Computed values

r²SCAN gives an O atom (bonded to 3 In and 1 Zn; 3.05 Å from the defect) at an O vacancy with one H 2.7 Å away (charge -1; as H on metal; the missing O was bonded to 3 In; the metals nearest to the vacant site are Ga at 1.6 Å, In at 2.1 Å, In at 2.1 Å, In at 2.2 Å and In at 3.9 Å) in In-Ga-Zn oxide (amorphous, 10:1:1 metal atomic ratio) (remark: not checked against measurements; a learned potential made the glass; it may ionize in a larger cell; metals trap two of the electrons, and in HSE06 such forms are almost never as stable as charge +1; without the cell's charged background, about 0.2 eV higher per unit of positive charge; with the core hole its sign may differ) an initial-state O 1s core-level shift (CLS) from the mean O binding energy in the defect-free film of 0.10 eV and an initial-state ΔBE(O 1s) vs. the same atom without the defect of -0.01 eV.

r²SCAN predicts that an O atom (bonded to 2 Ga and 1 Zn; 3.92 Å from the defect) at an O vacancy holding two H (charge 0; as two H on metals; the missing O was bonded to 2 Ga and 1 Zn; nearest metals Ga at 1.7 Å, Ga at 1.9 Å, Zn at 2.0 Å, Zn at 3.0 Å and Ga at 3.1 Å) in a-GaZnO (Ga:Zn = 2:1) (remark: not checked against measurements; a learned potential made the glass; with the core hole its sign may differ) has an initial-state O 1s core-level shift (CLS) from the mean O binding energy in the defect-free film of 0.17 eV and an initial-state ΔBE(O 1s) vs. the same atom without the defect of -0.07 eV.

r²SCAN predicts that an O atom (neighbours In at 2.07 Å (which has 5 O), In at 2.21 Å (6 O), In at 2.26 Å (6 O), In at 2.51 Å (5 O); 2.67 Å from the defect) at an O vacancy (charge 0; the missing O was bonded to 4 In; nearest metals In at 1.4 Å, In at 2.0 Å, In at 2.4 Å, In at 2.5 Å and Zn at 3.3 Å) in amorphous In-Zn oxide (In:Zn = 1:1) (remark: not checked against measurements; a learned potential made the glass; with the core hole its sign may differ) has an initial-state O 1s core-level shift (CLS) from the mean O binding energy in the defect-free film of -0.08 eV and an initial-state ΔBE(O 1s) vs. the same atom without the defect of 0.35 eV.

r²SCAN predicts that an O atom (bonded to 1 In and 3 Ga; 2.72 Å from the defect) at an O vacancy holding two H (charge 0; as two H on metals; the missing O was bonded to 2 In and 1 Ga; nearest metals Ga at 1.9 Å, Ga at 2.7 Å, In at 2.9 Å, Ga at 3.2 Å and In at 3.3 Å) in a-InGaO (In:Ga = 1:2) (remark: not checked against measurements; a learned potential made the glass; with the core hole its sign may differ) has an initial-state O 1s core-level shift (CLS) from the mean O binding energy in the defect-free film of 0.49 eV and an initial-state ΔBE(O 1s) vs. the same atom without the defect of -0.22 eV.

r²SCAN gives an O atom (bonded to 4 Zn; 3.74 Å from the defect) at an O vacancy (charge +2; the missing O was bonded to 1 Ga and 2 Zn; nearest metals Ga at 2.4 Å, Zn at 2.7 Å, Zn at 2.7 Å, Zn at 2.7 Å and Zn at 2.8 Å) in a-GaZnO (Ga:Zn = 1:5) (remark: not checked against measurements; a learned potential made the glass; without the cell's charged background, about 0.2 eV higher per unit of positive charge; with the core hole its sign may differ) an initial-state O 1s core-level shift (CLS) from the mean O binding energy in the defect-free film of -0.17 eV and an initial-state ΔBE(O 1s) vs. the same atom without the defect of 0.12 eV.

r²SCAN gives an O atom (bonded to 1 Ga and 3 Zn; to 4 Zn without the defect; 3.56 Å from the defect) at an O vacancy (charge +2; the missing O was bonded to 1 Ga and 2 Zn; nearest metals Zn at 1.9 Å, Ga at 2.4 Å, Zn at 2.4 Å, Ga at 2.7 Å and Zn at 2.8 Å) in a-GaZnO (Ga:Zn = 1:1) (remark: not checked against measurements; a learned potential made the glass; without the cell's charged background, about 0.2 eV higher per unit of positive charge; with the core hole its sign may differ) an initial-state O 1s core-level shift (CLS) from the mean O binding energy in the defect-free film of -0.33 eV and an initial-state ΔBE(O 1s) vs. the same atom without the defect of 0.25 eV.

r²SCAN gives an O atom (bonded to 3 Ga; 2.55 Å from the defect) at an O vacancy holding one H (charge -1; as H on metal; the missing O was bonded to 3 Ga; nearest metals Ga at 1.7 Å, Ga at 1.8 Å, Ga at 2.2 Å, In at 3.2 Å and Ga at 3.4 Å) in a-InGaO (In:Ga = 1:5) (remark: not checked against measurements; a learned potential made the glass; metals trap two of the electrons, and in HSE06 such forms are almost never as stable as charge +1; without the cell's charged background, about 0.2 eV higher per unit of positive charge; with the core hole its sign may differ) an initial-state O 1s core-level shift (CLS) from the mean O binding energy in the defect-free film of 0.51 eV and an initial-state ΔBE(O 1s) vs. the same atom without the defect of -0.05 eV.

r²SCAN gives an O atom (bonded to 3 Ga; 3.57 Å from the defect) at an O vacancy holding one H (charge -1; as H on metal; the missing O was bonded to 3 Ga; nearest metals Ga at 2.0 Å, Ga at 2.0 Å, Ga at 2.6 Å, Ga at 2.7 Å and Ga at 3.0 Å) in a-Ga2O3 (remark: not checked against measurements; a learned potential made the glass; metals trap two of the electrons; without the cell's charged background, about 0.2 eV higher per unit of positive charge; with the core hole its sign may differ) an initial-state O 1s core-level shift (CLS) from the mean O binding energy in the defect-free film of -0.19 eV and an initial-state ΔBE(O 1s) vs. the same atom without the defect of -0.05 eV.

r²SCAN predicts that an O atom (bonded to 4 Zn; 2.51 Å from the defect) at interstitial H (charge +1; as a hydroxyl; nearest metals In at 2.5 Å, Zn at 2.6 Å, In at 2.6 Å, Zn at 2.7 Å and Zn at 2.8 Å) in In-Ga-Zn oxide (amorphous, 2:1:3 metal atomic ratio) (remark: not checked against measurements; a learned potential made the glass; without the cell's charged background, about 0.2 eV higher per unit of positive charge; with the core hole its sign may differ) has an initial-state O 1s core-level shift (CLS) from the mean O binding energy in the defect-free film of 0.04 eV and an initial-state ΔBE(O 1s) vs. the same atom without the defect of 0.20 eV.

r²SCAN predicts that an O atom (bonded to 1 Ga and 2 Zn; 2.90 Å from the defect) at interstitial H (charge -1; as a hydroxyl; nearest metals Ga at 2.3 Å, In at 2.8 Å, In at 2.8 Å, In at 2.9 Å and Ga at 2.9 Å) in In-Ga-Zn oxide (amorphous, 2:3:1 metal atomic ratio) (remark: not checked against measurements; a learned potential made the glass; metals trap two of the electrons, and in HSE06 such forms are almost never as stable as charge +1; includes a lasting rearrangement of the glass; without the cell's charged background, about 0.2 eV higher per unit of positive charge; with the core hole its sign may differ) has an initial-state O 1s core-level shift (CLS) from the mean O binding energy in the defect-free film of -0.58 eV and an initial-state ΔBE(O 1s) vs. the same atom without the defect of 0.06 eV.

r²SCAN gives an O atom (bonded to 1 In and 3 Zn; 3.33 Å from the defect) at interstitial H (charge -1; as a hydroxyl; nearest metals In at 2.6 Å, Zn at 2.7 Å, In at 2.7 Å, Zn at 2.9 Å and Zn at 2.9 Å) in a-InZnO (In:Zn = 1:3) (remark: not checked against measurements; a learned potential made the glass; it may ionize in a larger cell; metals trap two of the electrons, and in HSE06 such forms are almost never as stable as charge +1; includes a lasting rearrangement of the glass; without the cell's charged background, about 0.2 eV higher per unit of positive charge; with the core hole its sign may differ) an initial-state O 1s core-level shift (CLS) from the mean O binding energy in the defect-free film of 0.22 eV and an initial-state ΔBE(O 1s) vs. the same atom without the defect of -0.06 eV.

r²SCAN gives an O atom (of a hydroxyl; neighbours In at 2.11 Å (which has 5 O), In at 2.25 Å (4 O), In at 2.46 Å (5 O); H at 1.027 Å; 1.03 Å from the defect) at interstitial H (charge -1; as a hydroxyl; nearest metals In at 2.5 Å, In at 2.7 Å, In at 2.8 Å, In at 2.9 Å and In at 2.9 Å) in a-In2O3 (remark: not checked against measurements; a learned potential made the glass; it may ionize in a larger cell; metals trap two of the electrons, and in HSE06 such forms are almost never as stable as charge +1; includes a lasting rearrangement of the glass; without the cell's charged background, about 0.2 eV higher per unit of positive charge; with the core hole its sign may differ) an initial-state O 1s core-level shift (CLS) from the mean O binding energy in the defect-free film of 0.39 eV and an initial-state ΔBE(O 1s) vs. the same atom without the defect of -0.10 eV.